| Formula | System | Functional | Remark | Result |
|---|---|---|---|---|
| dried amorphous SiO2, with strained, exposed Si and 1.4 free OH per nm² | O atom (bonded to H and C; accepting an H bond from O, donating an H bond to O) of intact adsorbed tBuCOOH, coverage 0.69 per nm² | r2SCAN on r2SCAN+rVV10 geometries | one small patch, and a learned potential made the glass; the surface is metastable, as it has a lower form; at best metastable, as a reacted form is lower | O Bader charge (ground state) -1.24 e; net Bader charge of the core-ionized oxygen atom, core-hole charge included -0.72 e; core-hole-induced increase in the adsorbate's Bader electron count (overestimates CT) 0.15 |
| a-InGaZnO4 model prepared by cooling at 270 K/ps | In atom (with a share of the trapped electrons; neighbours O at 2.11, 2.14, 2.16 and 2.19 Å; nearest metal In at 2.85 Å; 4.11 Å from the defect) at interstitial H (charge -1; as a hydroxyl; nearest metals Ga at 2.2 Å, In at 2.6 Å, In at 2.6 Å, Zn at 2.9 Å and In at 3.4 Å) | LAK ΔSCF on r2SCAN geometries | not checked against measurements; a learned potential made the glass; it may ionize in a larger cell; metals trap two of the electrons, and in HSE06 such forms are almost never as stable as charge +1; without the cell's charged background, about 0.2 eV higher per unit of positive charge | In 3d core-level shift (CLS) from the mean In binding energy in the pristine film -0.33 eV |
| H2 adsorbed on Ru(0001) precovered with 9.8 CO per nm² | 1.02 nm² cell | rev-vdW-DF2 | this method missed its lab check on clean surfaces; it may split as it lands | change in adsorbate binding energy from the clean surface (positive = weakened, negative = strengthened) 0.12 eV |
| gaseous TeCl(OEt) | name: chloro(ethoxo)tellurium | CCSD(T)//ωB97X-D3(BJ) | not checked against measurements | vertical ionization potential 8.45 eV; IP_ad 8.25 eV; electron affinity (vertical) 0.40 eV; adiabatic electron affinity 1.89 eV; anion vertical electron detachment energy (VEDE) 3.29 eV |